First-principles data

crystal & symmetry & theory & result \\
\hline
BaRh2Sn3 & Cmcm & r²SCAN & resistivity–mean free path product along the worst axis 31.3 ×10⁻¹⁶ Ω m² \\
Na2Pb(SeO4)2 & R-3m & r²SCAN shifted to the HSE06 gap & RI (long-wavelength limit) 1.81; high-frequency dielectric constant 3.28; index of refraction n for 589 nm light 1.84; birefringence Δn at long wavelengths 0.001; optical birefringence at 589 nm 0.001; Abbe's number 39 \\
ZnS2O6Cl2 & P-3 & r²SCAN+rVV10 & incompressibility 13 GPa \\
CsMo3I3Cl4 & P-31c & HSE06 & calculated energy gap 3.5 eV \\
SrLaAsO & Pmc2_1 & r²SCAN+rVV10 & electron effective mass mn* (density of states) 0.35 m0; conduction band effective density of states Nc at 300 K 5.2e+18 per cm³; ΔE to next CB 1.01 eV; effective mass (holes) 0.37 m0; density-of-states mass md* for holes 1.3 m0; effective density of states in the valence band at 300 K 3.6e+19 per cm³ \\
Ac2PtZn3 & Pmm2 & r²SCAN & electron occupation of the 6d subshell per actinium atom 2.6; band center ε_6d − EF of occupied Ac states -2.48 eV; electron occupation of the 5f subshell per actinium atom 0.5; band center ε_5f − EF of occupied Ac states -2.31 eV; electron occupation of the 5d subshell per platinum atom 9.0; band center ε_5d − EF of occupied Pt states -3.31 eV \\
beta-NiZn & Pm-3m & r²SCAN & electron occupation of the 3d subshell per nickel atom 9.1; band center ε_3d − EF of occupied Ni states -1.91 eV; electron occupation of the 3d subshell per zinc atom 10; band center ε_3d − EF of occupied Zn states -7.48 eV \\
Na3BiCl6 & C2 & r²SCAN+rVV10 & calculated minimum vertical band gap in the presence of SOC 3.42 eV \\
α-Li3CrF6 & - & r²SCAN+U & mean Li Bader volume 2.9 Å³; mean Cr Bader volume 7.4 Å³; mean F Bader volume 13.8 Å³ \\
ZrSn3 & Cmcm & r²SCAN & incompressibility 79 GPa \\
double perovskite NaLa2IrO6 & - & r²SCAN & me* at 18° from c 8.1 m0; me* at 18° from the (100) plane normal 12 m0 \\
C10H8ClN3O2Zn & P-1 & r²SCAN+rVV10 & ratio of bulk modulus to shear modulus 2.52; longitudinal elastic wave velocity (vl) 3.56 km/s; transverse wave speed cT 1.82 km/s; mean acoustic wave velocity 2.03 km/s; Debye temperature (ΘD) 278 K; minimum phonon thermal conductivity 0.84 W/(m·K) \\
NiPd2Cu2 & C2/m & r²SCAN & incompressibility 174 GPa \\
RbI3 & Pnma & r²SCAN+rVV10 shifted to the HSE06 gap & RI (long-wavelength limit) 2.33; high-frequency dielectric constant 5.45; index of refraction n for 589 nm light 2.69; birefringence Δn at long wavelengths 0.870; optical birefringence at 589 nm 1.355; absorption threshold for vertical transitions at α = 1 μm⁻¹ 2.69 eV \\
Nb2FeCo9 & P4/mmm & r²SCAN & magnetic moment at the Nb site -0.31 μB; magnetic moment at the Fe site 3.00 μB \\
PbAsO2Cl & P2_12_12_1 & r²SCAN & formation energy from the elements -1.4 eV per atom \\
BaMg2GaSi & I4mm & r²SCAN & volume-normalized absorption cross section of a small nanosphere in water (400–700 nm) 16 μm²/μm³; volume-normalized absorption cross section of a small nanosphere in water (700–1350 nm) 6.2 μm²/μm³ \\
scheelite-type NaIO4 & - & HSE06 & calculated energy gap 3.9 eV \\
PuZn3As3 & R-3 & r²SCAN & ab-plane hole mass 0.20 m0; c-axis hole effective mass 0.46 m0 \\
La2YScS6 & P2_1/c & r²SCAN & electric field gradient (EFG) Vzz at lanthanum nuclei -10.3 ×10²¹ V/m²; La quadrupolar asymmetry parameter ηQ 0.45; magnitude of e²qQ/h at the La site 51.3 MHz; La NQR frequency ν_NQR (highest line) 10.8 MHz; electric field gradient (EFG) Vzz at yttrium nuclei 2.38 ×10²¹ V/m²; Y quadrupolar asymmetry parameter ηQ 0.85 \\
Ni9Ge2S2 & I-4m2 & r²SCAN & shear modulus μ 70.3 GPa; Young's modulus (Y) 186 GPa; lateral contraction ratio ν 0.32; mass density 7.89 g/cm^3; bulk modulus 177 GPa; universal anisotropy index (5G_V/GR + KV/KR − 6) 0.08 \\
Ba2CoUO6 & Fm-3m & r²SCAN+U & AFM ordering temperature (TN) 22 K; TMF 29 K; Curie–Weiss temperature 24 K; magnon bandwidth 9.7 meV \\
Nb5Te & Cmmm & r²SCAN & L* (CIELAB colour) 80; a* 2; colour coordinate b* 2; chroma (C*ab) 3 \\
MnPd9Sb2 & P4/mmm & r²SCAN & net magnetization 0.0 μB per atom \\